First-principles data

[MACE-MPA-0 (machine-learned potential)] Zr2Pt3Al (R-3m): elastic stiffness constant C44 = 54.70 GPa, VRH Poisson's ratio = 0.307, longitudinal sound velocity vl (polycrystalline) = 4.715 km s⁻¹, polycrystalline shear wave velocity = 2.489 km s⁻¹, Debye temperature from elastic wave velocities = 321.0 K
[PET-OMAD-S (machine-learned potential)] RhCu5 (R32): elastic stiffness constant C44 = 42.45 GPa, VRH Poisson's ratio = 0.363, longitudinal sound velocity vl (polycrystalline) = 4.934 km s⁻¹, polycrystalline shear wave velocity = 2.288 km s⁻¹, Debye temperature from elastic wave velocities = 337.1 K